With GGA-PBEsol, we obtain for the (11-20) face of TbTlSe₂ in R-3m (6.2 Å film) a VBM depth below vacuum of 4.07 eV.
Calculations on a sheet of InGa5Te4S2 in Cm (3 layers) with HSE06+D3(BJ) yield a CBM effective mass of 0.31 m_0.
With PBEsol+DMFT, we obtain for Ni₄Cu in I4/mmm a largest lasting magnetic moment of any d shell in the paramagnetic regime of 0.302 μ_B, a maximum short-time (τ = 0) d-shell moment of 1.033 μ_B and a m*/m_band of 2.194.
With SCAN+rVV10, we obtain for a neutral vacancy on the scandium sublattice (site 1 of 2) in ScAlN₂ in R3m (32-atom cell) a calculated largest energy gap near the Fermi level of 1.554 eV and a calculated HOMO-LUMO energy gap ΔE_HL of 0.584 eV.
Calculations on Pt₃Ni₇ in C2/m with PET-OMat-S (machine-learned potential) yield a Hill shear modulus of 85.32 GPa, a VRH Young's modulus of 225.7 GPa, a Hill-averaged Poisson ratio of 0.323, a speed of sound (longitudinal, polycrystalline) of 4.937 km/s, a polycrystalline transverse sound velocity of 2.525 km/s and an elastic Debye temperature θ_D of 364.2 K.
With r²SCAN, we obtain for a neutral vacancy on the barium sublattice (next to 1 Ag and 2 Au) in Ba₈Au₅Ag in I-4 (28-atom cell, from the pure elements) a formation energy of 1.03 eV.
Calculations on TaMn₃Ni₁₂ in P4/mmm with OFR2 (remark: doubtful: it includes the strain energy of another functional's geometry) yield a ΔH_f of -0.19 eV atom⁻¹.
Calculations on a neutral vacancy on the copper sublattice (14-fold site) in Ti₄TaRu₃Cu₂ in Cm (30-atom cell, from the pure elements) with r²SCAN yield a formation energy of 0.87 eV.
Calculations on the (100) face of MoPt₂ in Immm (9.6 Å film) with vdW-DF3-opt1 yield a D(E) averaged from about 0.2 eV below to about 0.2 eV above E_F of 0.650 states/eV per atom.
Calculations on neutral hydrogen in an interstitial position in In₈Te₂Se₃S₃ in Pm (32-atom cell) with HSE06+D3(BJ) yield a calculated largest energy gap near the Fermi level of 0.456 eV, a calculated HOMO-LUMO energy gap ΔE_HL of 0.231 eV, a total spin moment per cell of 1 μ_B and a largest single-site spin moment (m_max) of 0.153 μ_B.
With LDA, we obtain for the (110) face of CaGaI₃ in C2/m (12.9 Å film) a conduction band minimum below the vacuum level of 3.10 eV.
Calculations on a (100)-oriented slab of SrScSn (about 7 Å thick (on the ordered crystal's own axes), with Mn for the outermost Sc) with HSE yield a calculated bandgap energy of 0.00 eV.
Calculations on FrTlCl3 in R-3 with PBE0-1/3 (remark: doubtful) yield a calculated largest energy gap near the Fermi level of 3.425 eV.
Calculations on LaPtAuAl2 in P4/nmm with GGA-PBEsol yield a K_0 of 116 GPa.
With r2SCAN+D3(BJ), we obtain for a neutral niobium antisite on the vanadium site (site 1 of 4) in ZrNb₃V₈ in P3m1 (36-atom cell) a D(E) averaged from about 0.4 eV below to about 0.4 eV above E_F of 1.086 states/eV per atom.
With HSE, we obtain for Ca₂RhF₈ in C2/m a shortest interatomic distance of 1.857 Å.
With HSE, we obtain for Cu₃AgSb₄ in Cm a D(E) averaged from about 0.4 eV below to about 0.4 eV above E_F of 0.327 states/eV per atom.
With WC, we obtain for a silicon-on-arsenic substitution (site 2 of 2) in B₅P₂As₂Sb in R3m (1 in 6) (remark: doubtful: it includes the strain energy of another functional's geometry) a substitution energy of 0.48 eV.
Calculations on PbSbO2I in P21/m with PBEsol+D3(BJ) (remark: doubtful: it includes the strain energy of another functional's geometry) yield a ΔH_f of -1.30 eV atom⁻¹.
Calculations on the (110) face of Cr₃C₂ in Cmcm (5.3 Å film) with HSE (remark: doubtful: it includes the strain energy of another functional's geometry) yield a surface formation energy of 2.89 J/m².
Calculations on the (100) face of WRhPt in Imm2 (4.1 Å film) with r²SCAN yield a D(E) averaged from about 0.2 eV below to about 0.2 eV above E_F of 0.891 states/eV per atom.
With PBEsol+D3, we obtain for P₄Se₃S₃ in P2₁ a CBM effective mass of 1.06 m_0.
With r²SCAN, we obtain for a (001) film of AuSn4 (about 10 Å thick, with In for the outermost Sn) a D(E) averaged from about 0.2 eV below to about 0.2 eV above E_F of 0.468 states/eV per atom.
Calculations on Nb₆Mo₅Cu in Immm with PET-OMat-S (machine-learned potential) yield a ΔH_f of -0.04 eV atom⁻¹.